{"formula": "tungstenite (WS2)", "sg": "P6_3/mmc, #194", "case": "point defect Au_{i}", "xc": "r2SCAN+rVV10", "distance from the Au atom to its nearest neighbour, S (charge +1) [Å]": 2.19, "distance from the Au atom to its nearest neighbour, S (charge 0) [Å]": 2.53, "distance from the Au atom to its nearest neighbour, S (charge -1) [Å]": 2.52}
{"formula": "2H-MoS2", "sg": "P6_3/mmc, #194", "case": "point defect Au_{Mo}", "xc": "DD-RSH-CAM", "distance from the Au atom to its nearest neighbour, S (charge 0) [Å]": 2.35, "displacement of the Au atom from the lattice site (charge 0) [Å]": 0.52, "distance from the Au atom to its nearest neighbour, S (charge -1) [Å]": 2.34, "displacement of the Au atom from the lattice site (charge -1) [Å]": 0.55, "distance from the Au atom to its nearest neighbour, S (charge -2) [Å]": 2.34, "displacement of the Au atom from the lattice site (charge -2) [Å]": 0.55}